At the detailed balance with unit sticking on optB88-vdW//rev-vdW-DF2 level, AlHCl2 adsorbed on Al-terminated NiAl(100) (remark: the same calculation in rev-vdW-DF2 missed its lab check on binding energies) shows a log10 of the desorption rate constant in s⁻¹ (200 °C) of -10.4, a log10 of the desorption rate constant in s⁻¹ (300 °C) of -5.7 and a log10 of the desorption rate constant in s⁻¹ (400 °C) of -2.4.

At the detailed balance with unit sticking on optB88-vdW//rev-vdW-DF2 level, CH3N(CH3)CH2CHCH2* on Al-terminated Ni2Al3(10-11) (remark: the same calculation in rev-vdW-DF2 missed its lab check on binding energies) shows a log10 of the desorption rate constant in s⁻¹ (200 °C) of -8.2, a log10 of the desorption rate constant in s⁻¹ (300 °C) of -3.3 and a log10 of the desorption rate constant in s⁻¹ (400 °C) of 0.1.

At the detailed balance with unit sticking on r2SCAN+rVV10//rev-vdW-DF2 level, NO/Rh(100) (remark: the same calculation in rev-vdW-DF2 missed its lab check on binding energies) shows a log10 of the desorption rate constant in s⁻¹ (200 °C) of -13.0, a log10 of the desorption rate constant in s⁻¹ (300 °C) of -7.9 and a log10 of the desorption rate constant in s⁻¹ (400 °C) of -4.3.